Compound  System  Theory  Remark  E_ads of the molecule (negative = bound) [eV]
OH-terminated amorphous Al2O3 (7.2 OH nm⁻²)  MoO2Cl2 adsorbed on a full inhibitor layer of dichlorodimethylsilane (bound by SiMe2Cl2 + H* → SiC2H6Cl* + HCl; 3.6 per nm²), 1.11 nm² supercell  r²SCAN+rVV10  not checked against measurements; one patch of a glass that a learned potential made; the slab has a lower form  -0.44
amorphous SiO2 with 4.1 OH per nm²  AlCl3 adsorbed on a full inhibitor layer of (dimethylamino)trimethylsilane (bound by SiMe3(NMe2) + H* → SiC3H9* + C2H7N; 2.8 per nm²), 1.45 nm² cell  rev-vdW-DF2//r²SCAN+rVV10  not checked against measurements; one patch of a glass that a learned potential made; the slab has a lower form  -0.71
OH-terminated amorphous HfO2 (6.7 OH nm⁻²)  tetrakis(dimethylamido)hafnium adsorbed on a full inhibitor layer of ethanethiol (bound by EtSH + OH* → C2H5S* + H2O; 3.3 per nm²), less one molecule per cell,, 1.19 nm² supercell  rev-vdW-DF2//r²SCAN+rVV10  not checked against measurements; one patch of a glass that a learned potential made  -1.06
pristine W(110)  H2 adsorbed on a full inhibitor layer of butanethiol (bound by BuSH → C4H9* + S* + ½ H2; 2.7 per nm²), 1.48 nm² supercell  RPBE//r²SCAN+rVV10  r2SCAN+rVV10 missed its lab check on layers' densities and losses  0.04
amorphous Si3N4 with 4.3 NH2 and 4.3 NH per nm²  (2,4-dimethylpentadienyl)(ethylcyclopentadienyl)ruthenium adsorbed on a full inhibitor layer of acetic acid (bound by AcOH + NH2* → C2H3O2* + NH3; 4.3 per nm²), less one molecule per cell,, 1.16 nm² cell  HSE06-D3(BJ)//r²SCAN+rVV10  not checked against measurements; one patch of a glass that a learned potential made; the slab has a lower form  -1.07
pristine Ru(0001)  (cyclopentadienyl)trimethoxohafnium adsorbed on a full inhibitor layer of acetylacetone (enol) (bound by Hacac → C5H7O2* + ½ H2; 2.5 per nm²), less one molecule per cell,, 1.57 nm² supercell  rev-vdW-DF2//r²SCAN+rVV10  not checked against measurements  -0.79
pristine Cu(111)  bis(cyclopentadienyl)ruthenium adsorbed, 0.88 nm² supercell  rev-vdW-DF2//r²SCAN+rVV10  this method missed its lab check on desorption  -0.57